DFT results

* bare Cu(111) surface, As atom (bonded to 3 H, and to Cu of the surface) of intact adsorbed AsH3, coverage 1.14 per nm²: RPBE ΔSCF on r2SCAN+rVV10 geometries (remark: not checked against measurements) XPS chemical shift of As 3d5/2 vs. As bonded to 3 H in AsH3(g) (adsorbate-free surface work function added) -1.63 eV
* GaAs(100)-(2×2), ending in As dimers with one H each, surface As atom (bonded to H, As and 2 Ga; 0.4 Å below the surface's top heavy atom; one of 4 alike): r2SCAN ΔSCF on r2SCAN+rVV10 geometries (remark: its lab check passed, but had no case like this) As 3d5/2 chemical shift referenced to the substrate's own As 3d5/2 line 0.81 eV, As 3d5/2 CLS in the initial-state approximation, relative to the substrate peak 0.54 eV, As 3d5/2 core-level shift from the substrate line (final-state part only) 0.27 eV
* bare Ru(0001), As atom (bonded to 3 Ru of the surface) of reacted AsH3 (split into As (on Ru) and 3 × H (on Ru)), coverage 0.99 per nm²: PBEsol ΔSCF on r2SCAN+rVV10 geometries (remark: not checked against measurements; other products may be lower) XPS chemical shift of As 3d5/2 vs. As bonded to 3 H in AsH3(g) (adsorbate-free surface work function added) -3.37 eV
* gaseous (tert-butyl)arsine (AsH2(tBu)), As atom (bonded to 2 H and C), isolated molecule: RPBE ΔSCF on r2SCAN+rVV10 geometries (remark: its lab check passed, but lacked some of these elements) As 3d5/2 BE shift from As with 3 bonded H neighbors in AsH3 vapor -1.02 eV